Computed values

rev-vdW-DF2 run on atomic Zr adsorbed on Al-terminated D023-ZrAl3(110) finished: shortest Zr-Al distance (adsorbate Zr, surface Al) = 2.67 Å, shortest bond between an Zr atom of the adsorbate and an Zr atom of the surface = 3.84 Å